Ti2PbBaO6 (Pmm2, #25) was studied in DFT (PBE), where its calculated widest gap near the Fermi level equals 2.044 eV and its calculated gap between filled and empty levels equals 2.044 eV.

The Y_Ga^0 defect (site 2 of 2) in Y2GaN3 (P3m1, #156) (36-atom simulation cell) was studied in HSE06@PBE, where its calculated widest gap near the Fermi level equals 1.929 eV and its calculated gap between filled and empty levels equals 1.929 eV.

Al substituting for Si in MgZnSiO4 (Imma) (1 in 8) was studied in r2SCAN+rVV10 (remark: doubtful: the cells may be in different spin or electronic states, so their differences needn't come from the stated change), where its calculated widest gap near the Fermi level equals 3.585 eV.

A neutral Pb vacancy (next to 4 S and 2 Te) in Pb5S4Te (I4/m) (30-atom cell) was studied in DFT-LDA, where its calculated widest gap near the Fermi level equals 0.395 eV and its calculated gap between filled and empty levels equals 0.000 eV.

The V_Mg^0 defect (site 3 of 3) in ZnMg6O7 (C2/m, #12) (42-atom simulation cell) was studied in DFT (PBEsol), where its calculated widest gap near the Fermi level equals 3.676 eV and its calculated gap between filled and empty levels equals 0.000 eV.

Within HSEsol, Al4SeS3 (P3m1, #156) is found to have a calculated widest gap near the Fermi level of 1.944 eV and a calculated gap between filled and empty levels of 1.944 eV.

As measured, ZnTe (F-43m) has a band gap of 2.3 eV (bulk). ZnTe (F-43m) was studied in r2SCAN meta-GGA, where its calculated widest gap near the Fermi level equals 1.910 eV and its calculated gap between filled and empty levels equals 1.910 eV.

Within optB88-vdW, the Si_Sb defect (site 1 of 3) in BiSb3Se6 (Cm, #8) (1 out of 9) is found to have a calculated widest gap near the Fermi level of 0.206 eV and a calculated gap between filled and empty levels of 0.000 eV.

As substituting for S (site 1 of 3) in Cd2SSe (P1) (1 in 6) was studied in HSE06+D3(BJ), where its calculated widest gap near the Fermi level equals 1.387 eV and its calculated gap between filled and empty levels equals 0.000 eV.

Within r2SCAN meta-GGA, the Sn_Al defect in AlInPAs (Pmm2, #25) (1 out of 8) is found to have a calculated widest gap near the Fermi level of 1.195 eV and a calculated gap between filled and empty levels of 0.000 eV.

Mg substituting for Na (site 1 of 2) in Na3Ag2Cl5 (C2/m) (1 in 9) was studied in DFT (PBEsol), where its calculated widest gap near the Fermi level equals 2.184 eV and its calculated gap between filled and empty levels equals 0.000 eV.

MoW3Se8 (P-6m2, #187) was studied in DFT (PBE), where its calculated widest gap near the Fermi level equals 0.811 eV and its calculated gap between filled and empty levels equals 0.811 eV.

Zn3Se2S (Imm2) was studied in RPBE, where its calculated widest gap near the Fermi level equals 1.516 eV and its calculated gap between filled and empty levels equals 1.516 eV.

Within DFT (PBE), the Ga_Ge defect in Mg2GeSiO6 (R3, #146) (1 out of 4) is found to have a calculated widest gap near the Fermi level of 4.240 eV and a calculated gap between filled and empty levels of 0.000 eV.

Ga3InSe3S (P3m1, #156) was studied in PBE+D3(BJ), where its calculated widest gap near the Fermi level equals 0.677 eV and its calculated gap between filled and empty levels equals 0.677 eV.

The V_Hf^0 defect (site 2 of 2) in ZrHf3O8 (P-42m, #111) (24-atom simulation cell) was studied in HSE06@PBE, where its calculated widest gap near the Fermi level equals 3.315 eV, its calculated gap between filled and empty levels equals 1.546 eV, its net spin moment of the cell equals 4 μB and its largest spin moment on one atom equals 0.407 μB.